First-principles data

[r2SCAN+rVV10] monoclinic UTi3S8 (C2/m, No. 12): formation enthalpy = -1.51 eV/atom